Calculated properties

rutile-type IrO2, (100) face, 11.2-Å-thick slab | r2SCAN | E_vac − EF: 6.23 eV
CrGe (space group P6/mmm), (10-10) surface, 14.3 Å film | HSE06 | E_vac − EF: 4.35 eV